crystal & symmetry & case & theory & remark & result \\
\hline
Al3Zr & I4/mmm & free-standing [100] nanowire (d = 0.81 nm), D0₂₃-type, 12 atoms per period along the axis, Al9Zr3, T = 300 K, I ∥ wire axis & PBEsol + non-self-consistent spin-orbit coupling on rescaled r²SCAN geometries & not checked against measurements; functionals differ widely on its moments; its moments gain little, and may vanish with more k-points & ballistic conductance Gb 4.63 G₀; G_ballistic/A 0.698 ×10¹⁵ S/m²; ballistic conductance per area normalized to the bulk value 1.58; conductivity relative to bulk at the same constant relaxation time 0.732 \\
S at the Σ5 (310)/[001] symmetric tilt GB in body-centred cubic W & - & solute coverage of one atom per 0.79 nm² & DFT-PBEsol & the same calculation in r2SCAN missed its lab check & minimum segregation energy over all sites, relative to a substitutional site in bulk W (negative if bound) -2.76 eV \\
gaseous SbH2(NCO) & - & name: dihydrido(isocyanato)antimony & binary-encounter-Bethe (BEB) theory on G0W0 levels//ωB97X-D3(BJ) & not checked against measurements & Maxwellian electron-impact ionization rate coefficient at Te = 2 eV 2.4e-16 m³/s; Maxwellian electron-impact ionization rate coefficient at Te = 3 eV 2e-15 m³/s; Maxwellian electron-impact ionization rate coefficient at Te = 5 eV 1.3e-14 m³/s; Maxwellian electron-impact ionization rate coefficient at Te = 10 eV 6.8e-14 m³/s \\
β-Ga2O3 & C2/m & Tc on Ga's site, charge +2, spin 1, on the Ga site with 6 O at a mean 2.00 Å, about C1 symmetry, nucleus: Ga with 4 O at 1.81 to 1.93 Å, 3.4 Å from the atom with the most spin & DFT-HSE06 & the isotropic part lacks core polarization & isotropic hf interaction constant a of ⁶⁹Ga 25.1 MHz; axial hyperfine coupling constant b of ⁶⁹Ga (with A∥ = a + 2b) 2.16 MHz \\
the gas-phase dissociative ionization e⁻ + Rh(iPr-amd)(C2H4) → Rh(C2H4) + iPr-amd⁺ (rearranged) + 2 e⁻ & - & iPr-amd: N,N'-diisopropylacetamidinato & ωB97M-V//ωB97X-D3(BJ) & not checked against measurements & thermodynamic threshold (T = 0 K) 8.64 eV \\
gas-phase ligand exchange W((CH3)3CN)2(N(CH3)2)2 + SiH2Cl2 → W((CH3)3CN)2(N(CH3)2)Cl + SiH2ClN(CH3)2 & - & - & ωB97X-D3(BJ) & - & length of the newly formed W–Cl bond in the first product 2.32 Å; W–Cl Mayer bond order in the first product (new bond) 0.98; W Hirshfeld charge (first product) 0.61 e; Si-N distance (new bond, second product) 1.70 Å; BO_Mayer(Si–N) of the new bond in product 2 1.21; Hirshfeld charge on Si in the second product 0.36 e \\
amorphous In-Ga-Zn-O (In:Ga:Zn = 10:1:1) & - & O atom (bonded to 3 In and 1 Zn at 2.03 to 2.35 Å), no defects, quench #6 & LAK on r²SCAN geometries & such values missed their lab check; a learned potential made the glass & NQCC C_Q for ¹⁷O 1.36 MHz \\
single interstitial Ni atom in a-Hf2Si2O5N2 & - & net charge +1, mean of the cells & r²SCAN+rVV10 on r²SCAN geometries & not checked against measurements; a learned potential made the glass & migration barrier over 10 Å from the lowest-energy site 1.94 eV \\
gaseous Se(OEt) & - & name: ethoxoselenium & G0W0@ωB97X-D3(BJ)//ωB97X-D3(BJ) & not checked against measurements & IE of occupied level 1, numbered from the top with degenerate levels merged 8.8 eV; IE of occupied level 2, numbered from the top with degenerate levels merged 9.2 eV; IE of occupied level 3, numbered from the top with degenerate levels merged 9.5 eV; IE of occupied level 4, numbered from the top with degenerate levels merged 11.4 eV; IE of occupied level 5, numbered from the top with degenerate levels merged 12.2 eV; IE of occupied level 6, numbered from the top with degenerate levels merged 12.3 eV \\
the gas-phase protolysis ScBr3 + H2O2 → Sc(OOH)Br2 + HBr & - & - & collision-limit rate theory on PBE0-D3(BJ)//ωB97X-D3(BJ) & the same calculation in ωB97M-V missed its lab check on rates; no saddle was found, and the real rate may be far lower & upper limit to log₁₀ k at 100 °C (high-pressure limit, k in cm³ molecule⁻¹ s⁻¹) -9.4; upper limit to log₁₀ k at 200 °C (high-pressure limit, k in cm³ molecule⁻¹ s⁻¹) -9.4; upper limit to log₁₀ k at 300 °C (high-pressure limit, k in cm³ molecule⁻¹ s⁻¹) -9.4; upper limit to log₁₀ k at 400 °C (high-pressure limit, k in cm³ molecule⁻¹ s⁻¹) -9.4 \\
amorphous Ga-Zn oxide (Ga:Zn = 1:1) & - & O atom (bonded to 1 Ga and 2 Zn; 3.29 Å from the defect) at interstitial H (charge -1; as a hydroxyl; nearest metals Ga at 2.4 Å, Ga at 2.6 Å, Zn at 2.7 Å, Ga at 2.8 Å and Ga at 2.8 Å) & DFT-r2SCAN & such values missed their lab check; a learned potential made the glass; metals trap two of the electrons & NQCC C_Q for ¹⁷O 6.41 MHz; quadrupole asymmetry parameter η 0.44 \\
AbA BcB-stacked Janus bilayer MoSSe (S-Mo-Se/Se-Mo-S) & - & ε_biaxial = -2%, registry given bottom first, anions in caps & r²SCAN+rVV10 & not checked against measurements & energy of the valence band top at K measured from the vacuum level above -6.196 eV; VBM weight on layer 1 from the bottom 1 %; VBM weight on layer 2 from the bottom 99 %; conduction band minimum at 0.56 of the way along Γ–K relative to the top vacuum level -4.622 eV; fraction of the CBM state localized on layer 1 from the bottom 55 %; fraction of the CBM state localized on layer 2 from the bottom 45 % \\
zincblende CdTe & - & Os-on-Cd substitution, total magnetization (μB): 2 for q = 0, 3 for q = -1 & DFT-HSE06 & the spin is unsure & acceptor ionization energy (0/1-) 1.35 eV; E_CBM - E(0/1-) 0.17 eV \\
the aqueous cleavage of the Si-O bond of Si(OH)2F-OH by HF2⁻ with NH4⁺ & - & 3 further explicit waters, etchant at 1 mol/L, its parts already together, associative path & ωB97M-V/SMD//B3LYP-D4 & this method missed its lab check & Gibbs energy of activation at 25 °C taken as the largest increase from the reactants or any preceding minimum 29.4 kJ/mol; log10 of the Eyring rate constant per bond (s⁻¹) at 25 °C and 1 M preassociated etchant 7.6 \\
cation-deficient wurtzite ZnO with 4.17% of cation sites vacant to compensate Ti on 4.17% of cation sites & - & stress-free, single Zn44Ti2O48 special quasirandom structure, collective polarization reversal through the hexagonal-BN-like intermediate & r²SCAN+rVV10 & - & transition-state volume per cation 22.38 Å^3; c/a ratio in the transition-state geometry 1.302; calculated E_gap (at the transition state) 1.6 eV \\
the reactant complex of the gas-phase ligand exchange Ni(tmeda)Cl2 + SiH2I2 → Ni(tmeda)ClI + SiH2ClI & - & triplet; tmeda: tetramethylethylenediamine & PBE0-D3(BJ)//ωB97X-D3(BJ) (ωB97X-V for some structures) & not checked against measurements & ΔH(298 K) relative to separated reactants -31.6 kJ/mol \\
LaF3(0001) & - & ligand transfer F* + Ga(CH3)3 → CH3* + GaF(CH3)2, which hands CH3 to a top La atom (originally bonded to 9 F), 1.33 nm² cell & r²SCAN+rVV10 & this method missed its lab check on barriers; a higher saddle may lie on the way; a lower path may exist & ΔE‡ relative to the adsorbed state 1.74 eV; relative energy of the transition state, with the separated reactants as zero 0.66 eV; reverse activation energy from the adsorbed products 0.11 eV \\
amorphous ternary oxide containing gallium and zinc in a mole ratio of 1 to 2 & - & O vacancy with one H 2.1 Å away (charge 0; as H on metal; the missing O was bonded to 1 Ga and 3 Zn; the metals nearest to the vacant site are Ga at 1.7 Å, Zn at 2.1 Å, Zn at 2.4 Å, Zn at 2.4 Å and Zn at 3.3 Å) & LAK on r²SCAN geometries & not checked against measurements; a learned potential made the glass; it may ionize in a larger cell; this form is never the stable one in HSE06 & In, Ga and H hyperfine-induced ESR width (SD of the full spectrum about its centre) 119.1 mT; standard deviation of the full EPR spectrum due to In, Ga and H hyperfine splittings excluding the largest-contributing nucleus 4.9 mT; participation ratio (PR) of the spin density as a fraction of a roughly 160-atom cell 0.036 \\
clean In0.5Ga0.5As(110) & - & O atom (bonded to C, and to Ga of the surface) of intact adsorbed HCOOH, coverage = 0.69/nm2 & PBEsol ΔSCF on r²SCAN+rVV10 geometries & not checked against measurements; the alloy is an ordered stand-in; less sure, as electrons probably drifted into a level that the hole pulls down & O 1s binding energy minus that of O bonded to C in gaseous HCOOH -1.19 eV \\
amorphous ternary oxide containing indium and zinc in a mole ratio of 1 to 2 & - & O atom (bonded to 3 In and 1 Zn; 3.67 Å from the defect) at an O vacancy (charge 0; the missing O was bonded to 2 In and 2 Zn; nearest metals In at 1.7 Å, Zn at 2.1 Å, Zn at 2.4 Å, In at 2.6 Å and Zn at 3.2 Å) & HSE06 on r²SCAN geometries & such values missed their lab check; a learned potential made the glass; it may ionize in a larger cell & NQCC C_Q for ¹⁷O -2.93 MHz \\
3C-GaP & - & O–Si complex (O_P–Si_Ga), charge +1, spin 1/2, about Cs symmetry, nucleus: Ga with 4 P at 2.36 to 2.39 Å, 3.82 Å from the atom with the most spin, mean of 2 alike & PBEsol on HSE06 geometries & this charge is never the stable one & spin density integrated over the atom's Voronoi cell 0.011 electrons \\
Si4O5N2/Si(001) interface with a nearby oxygen vacancy & - & 4.7 Å into the amorphous Si4O5N2 from interface 1, total charge 0, reaction: among the atoms of Si-Si + HF, a step that breaks F-H and forms Si-H and Si-F & RPBE & one path at one site in one model; a more direct path may be much lower; the start is hardly a minimum; may include a change elsewhere in the stack; the reactants have a lower arrangement; no saddle lies above both ends; not checked against measurements & forward activation energy 0.00 eV \\
BN & F-43m & N recoil, single 32.6 eV recoil event, 4 B nearest neighbours, 184-atom supercell at 0 K, initial velocity ~3° from [111] and 68° from the vector to one of those neighbours, aimed to miss the B atom 4.7 Å ahead by 0.2 Å & r²SCAN molecular dynamics & - & excess potential energy over the defect-free crystal at t = 25.94 fs 22.31 eV; excess potential energy over the defect-free crystal at t = 40.53 fs 23.61 eV; excess potential energy over the defect-free crystal at t = 59.74 fs 22.86 eV; excess potential energy over the defect-free crystal at t = 87.04 fs 22.39 eV; excess potential energy over the defect-free crystal at t = 130.66 fs 20.57 eV \\
an intermediate of the gas-phase reaction CoCp(CO)2 + Si(OCH3)(OSiH3)3 → Co(CH3O)(CO)2 + Si(OSiH3)3(cyclo[CHCHCHCHCH]) & - & singlet, with both the old and the new bonds; second reactant: a molecular model of a methoxy group; surface modeled: silica & ωB97X-D3(BJ) & - & distance between the Co and C atoms whose bond is broken in the reaction 2.04 Å; Mayer bond index of the Co-C bond that the reaction cleaves 2.43; distance between the Si and O atoms whose bond is broken in the reaction 1.90 Å; Mayer bond index of the Si-O bond that the reaction cleaves 0.56; d(Co–O) for the bond formed by the reaction 2.00 Å; Co-O Mayer bond order (bond formed by the reaction) 0.36 \\